DFT results

compound & space group & case & functional & result & observed \\
\hline
NiAlCl6 & C2/m & +4.5% biaxial strain parallel to (100), zero out-of-plane strain & LDA & net magnetization 0.12 Bohr magnetons per atom & - \\
Ni5Ag4 & I4/mmm & - & GGA-PBEsol & atomic volume 13.1 A^3/atom & - \\
Ru & - & ε_biax = -1.6% in the (0001) plane & GW (G₀W₀@PBEsol) & computed band gap 0.00 eV & unstrained Ru (hexagonal, P63/mmc): band gap 0 eV (a metal, no gap) \\
Pb5HgS3Te3 & P3m1 & - & evGW0@r2SCAN & computed band gap 1.01 eV & - \\